Calculated properties

Q: What does DFT-PBEsol give for Zn replacing In (ZnIn) in a sheet of InGaTe$_2$ (1 out of 9) (remark: doubtful)?
A: The calculated electronic gap between occupied and empty levels is 0.000 eV.

Q: What does vdW-DF3-opt1 give for P replacing S (PS) (site 1 of 3) in Pt$_4$S$_4$SeTe$_3$ (Cm, monoclinic) (1 out of 12)?
A: The calculated electronic gap between occupied and empty levels is 0.000 eV.

Task: estimate the DD-RSH-CAM result for Co replacing Nb (CoNb) in M-YNbO$_4$ (1 out of 4).
Answer: calculated electronic gap between occupied and empty levels 1.161 eV, total spin moment m$_s$ of the cell 4 μ_B and largest atomic spin magnetic moment 3.463 μ_B

Task: estimate the DFT-HSE06 result for Ni substituting for Ta in Ba3SrTa2O9 (P-3m1) (1 in 4).
Answer: calculated electronic gap between occupied and empty levels 0.000 eV, total spin moment m$_s$ of the cell 1 μ_B and largest atomic spin magnetic moment 0.276 μ_B